Simulation summary

rutile MnF2 in P42/mnm / r²SCAN+U / maximum altermagnetic spin splitting: 0.24 eV / average AM spin splitting: 0.058 eV / stabilization energy of the best altermagnetic state over the best non-altermagnetic state: 5.2 meV per magnetic atom
GdMoO3 in Pnma / r²SCAN+U / maximum altermagnetic spin splitting: 0.15 eV / average AM spin splitting: 0.021 eV / stabilization energy of the best altermagnetic state over the best non-altermagnetic state: 0.3 meV per magnetic atom
Fe2O(O2)2 in Imm2 / r²SCAN+U / maximum altermagnetic spin splitting: 1.37 eV / average AM spin splitting: 0.167 eV / stabilization energy of the best altermagnetic state over the best non-altermagnetic state: 9.1 meV per magnetic atom
Co2Fe6V3O16(PO4) in C2 / r²SCAN+U / maximum altermagnetic spin splitting: 0.44 eV / average AM spin splitting: 0.146 eV / stabilization energy of the best altermagnetic state over the best non-altermagnetic state: 11.1 meV per magnetic atom
MnO2 in I4/m / r²SCAN+U / maximum altermagnetic spin splitting: 0.30 eV / average AM spin splitting: 0.056 eV / stabilization energy of the best altermagnetic state over the best non-altermagnetic state: 8.8 meV per magnetic atom
Cu2Ni5O8 in P4/mnc / r²SCAN+U / maximum altermagnetic spin splitting: 0.14 eV / average AM spin splitting: 0.018 eV / stabilization energy of the best altermagnetic state over the best non-altermagnetic state: 3.1 meV per magnetic atom
Ba2Sr2MnFeTa2O12 in P-4m2 / r2SCAN / maximum altermagnetic spin splitting: 0.65 eV / average AM spin splitting: 0.222 eV / stabilization energy of the best altermagnetic state over the best non-altermagnetic state: 4.0 meV per magnetic atom
Sr3BiMnFeTa2O12 in Cc / r2SCAN / maximum altermagnetic spin splitting: 0.14 eV / average AM spin splitting: 0.037 eV / stabilization energy of the best altermagnetic state over the best non-altermagnetic state: 12.9 meV per magnetic atom